Simulation summary

the reaction Cu(dmap)2* → Cu(dmap)* + dmap* on Al/Cu-terminated θ-CuAl2(101), dmap: 1-dimethylamino-2-propoxide | harmonic transition-state theory on rev-vdW-DF2 (remark: this method missed its lab check on barriers; a bond is so stretched that an adsorbate may be little more than its pieces; it probably has a faster way to split) | log10 of the forward rate constant in s⁻¹ (200 °C): 9.9 | log10 of the forward rate constant in s⁻¹ (300 °C): 10.3 | log10 of the forward rate constant in s⁻¹ (400 °C): 10.6
bare Ag(111), ordered monolayer of the carboxylic acid C7H5F9O2 (R-COOH → RCOO* + ½ H2, R = 1H,1H,2H,2H-perfluorohexyl), 2.32 molecules per nm², 1 per cell | rev-vdW-DF2 (remark: this kind of calculation missed its lab check; such changes were mostly too negative) | change in work function on coating: -0.44 eV
N on O's site near the interface of amorphous HfO2 on amorphous In3GaZn2O8, 0.5 Å into the amorphous In3GaZn2O8 from interface 1, at a site bonded to 1 Ga + 1 Hf + 1 Zn | DFT-r2SCAN (remark: one site in one model; a metastable level in HSE06; the glass itself may hold the carrier; includes a wider rearrangement of the stack; not converged with the cell's size; its depth differs with its charge; the same calculation in HSE06 missed its lab check) | transition level above valence band of amorphous In3GaZn2O8 (+5/+4): 1.06 eV | transition level above valence band of amorphous In3GaZn2O8 (+4/+3): 0.45 eV
reaction Zr(cyclo[CCHCHCHCH])(Cp)* → Zr(Cp)* + cyclo[CCHCHCHCH]* on Si-terminated ZrSi2(021) (axes c < a < b) | optB88-vdW//rev-vdW-DF2 (remark: this method puts whole depositions too far uphill) | reaction energy (each species adsorbed separately): 0.47 eV